1. Ni5SiBi (P4/mmm): r²SCAN unscreened plasma energy of free electrons 3.65 eV, least unscreened plasma energy over polarisations 3.60 eV, lowest plasmon 17.25 eV, plasmonic quality −ε1/ε2 at 633 nm 0.42, sunlight absorbed by an opaque piece 39 %, daylight through a 10 nm film 30 %
2. C15H12CrN2O2S2 (P-1): HSE calculated least direct gap 3.13 eV, calculated band gap with spin-orbit coupling 3.05 eV